Relaxed structures from a DFT study of the reaction CH3* → CH3(g) (desorption of a radical) at a surface Ga atom on otherwise clean GaP(110)

They can include metastable forms and reference structures, such as a clean host or a free molecule. Learned potentials proposed many of the starting structures, and made any amorphous part.

A slab (CGa30H15P30, net moment 1 μB), relaxed in r2SCAN+rVV10 with the first 24 atoms held:
76
Lattice="11.5332 0 0 0 10.8736 0 0 0 25" pbc="T T F"
H 1.922 3.625 6
H 5.767 3.625 6
H 9.611 3.625 6
H 1.922 9.062 6
H 5.767 9.062 6
H 9.611 9.062 6
H 0 0.534 6.114
H 3.844 0.534 6.114
H 7.689 0.534 6.114
H 0 5.97 6.114
H 3.844 5.97 6.114
H 7.689 5.97 6.114
P 0 1.359 7.282
P 3.844 1.359 7.282
P 7.689 1.359 7.282
Ga 1.922 2.718 7.282
Ga 5.767 2.718 7.282
Ga 9.611 2.718 7.282
P 0 6.796 7.282
P 3.844 6.796 7.282
P 7.689 6.796 7.282
Ga 1.922 8.155 7.282
Ga 5.767 8.155 7.282
Ga 9.611 8.155 7.282
P 1.923 4.014 9.218
P 5.765 4.005 9.23
P 9.609 4.022 9.209
Ga 0.004 5.374 9.174
Ga 3.849 5.371 9.176
Ga 7.678 5.373 9.179
P 5.765 9.447 9.218
P 9.612 9.447 9.217
P 1.927 9.451 9.214
Ga 0.002 10.809 9.178
Ga 3.847 10.816 9.179
Ga 7.688 10.803 9.162
P 0.003 1.286 11.12
P 3.844 1.283 11.12
P 7.686 1.298 11.082
Ga 1.928 2.655 11.122
Ga 9.617 2.653 11.099
P 0.005 6.717 11.115
P 3.844 6.701 11.127
P 7.681 6.703 11.133
Ga 1.927 8.085 11.113
Ga 5.76 8.076 11.115
Ga 9.605 8.072 11.111
Ga 5.756 2.657 11.157
P 9.619 4.054 13.012
P 1.931 9.477 13.023
P 5.747 9.471 13.032
P 9.608 9.468 13.029
Ga 7.673 10.804 13.015
P 1.931 4.012 13.064
P 5.771 3.954 13.11
Ga 0.025 5.396 13.099
Ga 3.872 5.365 13.116
Ga 7.649 5.368 13.126
Ga 0.001 10.821 13.092
Ga 3.844 10.871 13.122
Ga 9.722 2.322 14.531
Ga 1.922 7.733 14.537
Ga 9.613 7.716 14.539
Ga 1.93 2.253 14.591
Ga 5.765 7.723 14.55
P 7.625 1.422 14.818
Ga 5.553 2.681 15.144
P 0.004 6.592 15.147
P 3.838 6.599 15.147
P 0.004 1.111 15.175
P 3.813 1.105 15.177
P 7.692 6.6 15.157
C 5.735 3.684 16.819
H 6.638 4.292 16.819
H 4.873 4.336 16.96
H 5.778 2.968 17.642
